{"compound": "Ca2ZrI6", "space_group": "P2/m", "method": "r2SCAN+rVV10", "formation enthalpy [eV atom⁻¹]": -1.50}
{"compound": "LuScFe3Co", "space_group": "#186", "method": "r2SCAN meta-GGA", "formation enthalpy [eV atom⁻¹]": -0.18}
{"compound": "Cd(NH3)I2", "space_group": "Cm", "method": "optB86b-vdW", "formation enthalpy [eV atom⁻¹]": -0.45}
{"compound": "BaCrCl4", "space_group": "#140", "system": "double counting: following, kelvin: 600", "method": "PBEsol+DMFT at 600 K, paramagnetic", "calculated energy gap of the paramagnetic state from dynamical mean-field theory [eV]": 2.4, "largest long-lived local moment along one axis in paramagnetic DMFT [Bohr magnetons]": 4.0, "largest DMFT instantaneous on-site magnetic moment (z component) [Bohr magnetons]": 4.03}
{"compound": "LiMnCrO4", "space_group": "Imma", "method": "r2SCAN meta-GGA", "calculated min. direct gap [eV]": 1.24}
{"compound": "Ti2SbTe2", "space_group": "P-3m1", "method": "r2SCAN+rVV10", "net magnetization [Bohr magnetons per atom]": 0.00}
{"compound": "Ba2CeTa2N6", "space_group": "#139", "method": "r2SCAN+rVV10", "mean atomic volume [A^3/atom]": 15.8}
{"compound": "Ba5PdPbSi", "space_group": "#69", "method": "r2SCAN meta-GGA", "density [g/cm3]": 5.44, "formation energy ΔE_cp relative to the most competing phases [meV/atom]": 29, "cohesive energy (E_coh) [eV atom⁻¹]": 3.29, "DOS(E_F) [per eV per atom]": 0.61}
{"compound": "Sc4N2S3", "space_group": "#58", "method": "r2SCAN meta-GGA", "high-frequency dielectric constant ε_∞ (r2SCAN)": 7.21}
{"compound": "CeOs3B2", "space_group": "#191", "system": "compare: mixture", "method": "DFT-LDA", "volume V calculated within the local density approximation (LDA) [A^3/atom]": 13.00, "LDA-calculated formation enthalpy ΔH_f at 0 K [eV atom⁻¹]": -0.339}
{"compound": "Rb3LaF6", "space_group": "#146", "system": "temperature: 300", "method": "PET-MAD, anharmonic (SCPH), on a structure that the potential relaxed and DFT didn't", "minimum static SCPH frequency in the supercell at 300 K with a machine-learning interatomic potential [cm⁻¹]": 11, "SCPH static frequency of the lowest cell-doubling phonon at 300 K with an MLIP [cm⁻¹]": 11, "static frequency of the lowest-lying zone-centre optic mode, provided it is polar, at 300 K by SCPH with a machine-learning interatomic potential [cm⁻¹]": 30, "anharmonicity metric σ_A (MLFF-based SCPH, T = 300 K)": 0.41, "vibrational free energy at 300 K from SCPH with a machine-learned potential [meV/atom]": -37.4, "SCPH stabilisation temperature with a machine-learned force field [K]": 0.0}
{"compound": "FrTlLu2Se4", "space_group": "#187", "method": "HSEsol", "calculated min. direct gap [eV]": 2.29, "density [g/cm3]": 7.82, "formation energy ΔE_cp relative to the most competing phases [meV/atom]": 3}
{"compound": "L10 MnPt", "method": "r2SCAN meta-GGA", "shear modulus [GPa]": 95, "E-modulus [GPa]": 243}
{"compound": "Be3P4O13", "space_group": "P1", "method": "r2SCAN meta-GGA", "density [g/cm3]": 2.47, "formation energy ΔE_cp relative to the most competing phases [meV/atom]": 20, "cohesive energy (E_coh) [eV atom⁻¹]": 5.64}
{"compound": "MgZn(CN2)2", "space_group": "#12", "method": "HSE06 hybrid DFT", "calculated energy gap [eV]": 4.13}
{"compound": "Cs2Mg5Pb3", "space_group": "#129", "method": "r2SCAN meta-GGA", "calculated energy gap [eV]": 0.00}